Simulation summary

GaVO4 (gallium vanadium oxide) (I41/amd, #141); GGA-PBEsol; E_f: -2.1 eV atom⁻¹